## α-quartz SiO₂(101̄0) with 7.6 vicinal silanols per nm², F atom (in F5W; bonded to W; accepting an H bond from O; one of 5 alike) of the adsorbed product of the step O-H* + WF6 → O-WF5* + HF, at a coverage of 0.76/nm²
r2SCAN ΔSCF on r2SCAN+rVV10 geometries results
remark: not checked against measurements; the product may have lower forms
F 1s BE shift (reference: F attached to W in WF₆ vapor): -1.27 eV
initial-state contribution to the F 1s core-level shift relative to F bonded to W in gas-phase WF₆: -0.39 eV
F 1s BE shift due to final-state effects, referenced to F bound to W in WF₆ vapor: -0.88 eV

## AlN(0001), with NH2 on three in four of the top Al atoms and NH3 on the rest, F atom (no bond to the surface; accepting 3 H bonds from N) of reacted hexafluorobutadiene (split into C4HF5 (with H from the slab, on N) and F (with no bond to the surface)), coverage 1.00 per nm²
PBEsol ΔSCF on r2SCAN+rVV10 geometries results
remark: not checked against measurements; the slab has an unscreened polarization field; other products may be lower
F 1s CLS relative to the F atom bonded to C in gas-phase C₄F₆, d(F–C) 1.35 Å: -7.22 eV

## clean monoclinic HfO₂(001) surface, F atom (in BF2; bonded to B, and to Hf of the surface) of reacted BF3 (split into BF2 (on Hf and O) and F (on Hf)), at a coverage of 0.95/nm²
PBEsol ΔSCF on r2SCAN+rVV10 geometries results
remark: not checked against measurements; the surface is metastable, as it has a lower form; other products may be lower
F 1s BE shift (reference: F attached to B in BF₃ vapor): -2.79 eV

## hydroxylated α-Al₂O₃(0001) termination with 15.3 μ-OH/nm², F atom (in a molecule with no bond to the surface; bonded to Cl) of intact adsorbed ClF3, at a coverage of 0.73/nm²
PBEsol ΔSCF on r2SCAN+rVV10 geometries results
remark: not checked against measurements; less sure, as electrons probably drifted into a level that the hole pulls down; a charge-transfer final state, so the main line may lie higher
F 1s XPS peak shift on the binding-energy scale (zero at F bonded to Cl in gas-phase ClF₃, with its heavy neighbor 1.61 Å away): -5.18 eV

## monoclinic ZrO₂(1̄11) hydroxylated to 4.5 bridged OH groups/nm², F atom (bonded to C; one of 6 alike) of intact adsorbed hexafluoroacetylacetone (enol), at a coverage of 0.75/nm²
r2SCAN ΔSCF on r2SCAN+rVV10 geometries results
remark: not checked against measurements; at best metastable, as a reacted form is lower; a bond of the surface opens
core-level F 1s binding-energy shift relative to F bonded to C in gaseous Hhfac, a mean over 6 such atoms: -1.67 eV
initial-state part of the F 1s shift (relative to F bonded to C in gaseous Hhfac, a mean over 6 such atoms): -0.77 eV
final-state (screening) part of the F 1s shift (relative to F bonded to C in gaseous Hhfac, a mean over 6 such atoms): -0.90 eV